When the V_In⁰ defect (site 4 of 6) in monoclinic In₃NP₂ (Cm) (36-atom cell, μ_i = μ_i(pure element)) is calculated with SCAN+rVV10 (remark: doubtful: it includes the strain energy of another functional's geometry), the E_form is 2.85 eV.

We ran PET-OMat-S (machine-learned potential) on the Pb_Sn⁰ defect in trigonal MgPbSnS₃ (P3m1) (24-atom cell, μ_i = μ_i(pure element)) and found that its E_form is -0.23 eV.

We ran GGA-PBEsol on the V_Y⁰ defect in monoclinic La₃Y₂ScTe₆ (C2/m) (36-atom cell, μ_i = μ_i(pure element)) and found that its E_form is 1.17 eV.

When the V_Sn⁰ defect in tetragonal Y₄CSn₂ (I4/mmm) (35-atom cell, μ_i = μ_i(pure element)) is calculated with OFR2 (remark: doubtful: it includes the strain energy of another functional's geometry), the E_form is 3.75 eV.

When the V_In⁰ defect in tetragonal Pd₈In₂Bi (P4/mmm) (33-atom cell, μ_i = μ_i(pure element)) is calculated with N12 (remark: doubtful: it includes the strain energy of another functional's geometry), the E_form is 3.86 eV.

We ran vdW-DF-cx on the V_Sr⁰ defect in rhombohedral Ba₂SrAg (R3m) (28-atom cell, μ_i = μ_i(pure element)) (remark: doubtful: it includes the strain energy of another functional's geometry) and found that its E_form is 1.58 eV.

When the Cu_Mg⁰ defect in tetragonal Mg₂Pt₅Cu (I4/mmm) (32-atom cell, μ_i = μ_i(pure element)) is calculated with r²SCAN, the E_form is 1.86 eV.

We ran PBEsol+D3 on the V_Sr⁰ defect in tetragonal SrAg₂S₂ (I4₁/amd) (30-atom cell, μ_i = μ_i(pure element)) (remark: doubtful: it includes the strain energy of another functional's geometry) and found that its E_form is 7.68 eV.

When a neutral In vacancy (site 1 of 2) in InAlN2 (Pmn21) (32-atom cell, from the pure elements) is calculated with HSE (remark: doubtful: it includes the strain energy of another functional's geometry), the E_form is 5.96 eV.

We ran GGA-PBEsol on the V_Ge⁰ defect in orthorhombic La₃Ga₃Ge (Imm2) (35-atom cell, μ_i = μ_i(pure element)) and found that its E_form is 2.56 eV.

When the V_Zn⁰ defect (5-fold site) in tetragonal Sr₂Pd₄Zn₃In (P4̄m2) (30-atom cell, μ_i = μ_i(pure element)) is calculated with HSE (remark: doubtful: it includes the strain energy of another functional's geometry), the E_form is 1.20 eV.

We ran r2SCAN+rVV10 on a neutral Cr vacancy in a sheet of LiCrBr4 (36-atom cell, from the pure elements) (remark: doubtful: it includes the strain energy of another functional's geometry) and found that its E_form is 6.22 eV.